DFT results

DFT (r2SCAN) run on NbVO5 (Pc) finished: calculated E_g (direct) = 1.51 eV
DFT (r2SCAN) run on Ba2CuTaTe5 (P-1) finished: enthalpy of formation = -1.05 eV per atom
DFT (r2SCAN) run on FeNiB (Fmmm) finished: average volume per atom = 8.9 Å3/atom
DFT (r2SCAN) run on BiTaO5 (Cc) finished: density = 8.75 g/cc, signed distance to the hull of all other phases (positive above) = 168 meV/atom, atomisation energy per atom = 5.37 eV per atom
DFT (r2SCAN) run on TiMo4Ga2 (P-1) finished: density = 8.92 g/cc, signed distance to the hull of all other phases (positive above) = 47 meV/atom, atomisation energy per atom = 4.93 eV per atom, D(E_F) = 0.55 per eV per atom
r²SCAN+U run on Ag2CoAlF7 (C2/c) finished: density = 5.19 g/cc, signed distance to the hull of all other phases (positive above) = 6 meV/atom
r²SCAN+U run on MnGeO2(BO3) (P21/c) finished: calculated E_g (direct) = 1.15 eV
DFT (r2SCAN) run on Fe3PdSb4 (P63/mmc) finished: average volume per atom = 19.1 Å3/atom
r²SCAN+rVV10 run on CuAu3Te4 (C2/m), (11-4)-oriented surface finished: surface formation energy = 0.23 J m-2
r²SCAN+DMFT on the frontier bands at 600 K, paramagnetic run on AlMoO3 (P21/m) finished: PM-phase gap of the frontier-band model within DMFT = 3.3 eV, long-lived local moment from DMFT on the frontier bands = 2.9 μ_B
r²SCAN+U run on Co(IO3)4 (P21) finished: calculated E_gap = 0.98 eV
DFT (r2SCAN) run on Ti6MnGe (P-4) finished: enthalpy of formation = -0.21 eV per atom
DFT (r2SCAN) run on monoclinic AgSbS2 (C2/c) finished: density = 5.02 g/cc, signed distance to the hull of all other phases (positive above) = -10 meV/atom, atomisation energy per atom = 3.09 eV per atom; vs lab value: density = 5.2 g/cm³ (miargyrite)
r²SCAN+rVV10 run on Cr9Te (P4/nmm) finished: enthalpy of formation = 0.01 eV per atom
DFT (r2SCAN) run on AlIrO3 (Pc) (remark: the magnetic order is undecided) finished: site magnetic moment (max.) = 0.10 μ_B, volume magnetization μ_0M = 0.02 T, absolute spin polarisation at the Fermi level = 1 %, energetic preference for ferromagnetism over the lowest-lying alternative ordering = 0.0 meV per magnetic atom
DFT (r2SCAN) run on LuCoC (P4/mmm), (110) surface finished: surface formation energy = 1.40 J m-2